Computed values

crystal & space group & case & theory & remark & result \\
\hline
PtSeTe & No. 156 & point defect Sb_Te, dopant: Sb, 16.7% & PBEsol & - & density of states N(E) averaged over approximately EF ± 0.4 eV 0.289 states/eV per atom \\
B2 YZn & No. 221 & - & WC & - & density of states N(E) averaged over approximately EF ± 0.4 eV 0.922 states/eV per atom \\
TaMoS4 & No. 187 & point defect I_S (next to 3 Ta), 1 of 16 replaced & SCAN & - & density of states N(E) averaged over approximately EF ± 0.4 eV 0.233 states/eV per atom \\
LiInTe2 & No. 123 & point defect V_Te⁰ (next to 4 In and 2 Li), supercell of 32 atoms & PBE & doubtful & density of states N(E) averaged over approximately EF ± 0.4 eV 0.397 states/eV per atom \\
InGaNAs & No. 160 & point defect Cd_In, 1 of 7 replaced & PBEsol & - & density of states N(E) averaged over approximately EF ± 0.4 eV 0.129 states/eV per atom \\
GaBSb2 & No. 160 & point defect Ge_Sb (next to 1 B and 3 Ga), dopant: Ge, 25% & LAK & - & density of states N(E) averaged over approximately EF ± 0.4 eV 0.170 states/eV per atom \\
Mg2CdZnCu2O6 & No. 8 & - & PBE & - & density of states N(E) averaged over approximately EF ± 0.4 eV 0.436 states/eV per atom; spin polarisation near the Fermi level -67.81 %; maximum atom-resolved spin moment 0.589 Bohr magnetons; formation energy referenced to the Cm phases of Mg2CdZn3O6 and Mg2CdCu3O6 16.37 meV per atom \\
La2C2IBr & - & point defect Br_I⁰ in a sheet, supercell of 24 atoms & r2SCAN & - & density of states N(E) averaged over approximately EF ± 0.4 eV 0.257 states/eV per atom \\
CoNiSi4 & No. 70 & point defect V_Co⁰, supercell of 24 atoms & r2SCAN & - & density of states N(E) averaged over approximately EF ± 0.4 eV 0.225 states/eV per atom \\
Cu2Sb & P4/nmm & - & PBEsol & - & density of states N(E) averaged over approximately EF ± 0.4 eV 0.281 states/eV per atom \\
Ni4GeSi3 & Pm & neutral C interstitial, 32-atom cell & PBEsol & - & density of states N(E) averaged over approximately EF ± 0.4 eV 0.342 states/eV per atom \\
Ni6GeSi & P4/mmm & - & PBE & doubtful & density of states N(E) averaged over approximately EF ± 0.4 eV 0.568 states/eV per atom \\